r²SCAN run on HfVAu₄(110) in P4/mmm, tetragonal, 9.8 Å film finished: N(E) within ~0.2 eV of E_F = 0.535 states/eV per atom, spin polarization ratio near the Fermi energy = -1.64 %, max. atomic spin moment m_s = 2.333 μ_B